DFT results

r²SCAN+rVV10 gives Ca2SnI3 (R-3m) (remark: the crystal is unstable) an iodine loss energy referenced to the elemental solid of 2.05 eV per I atom.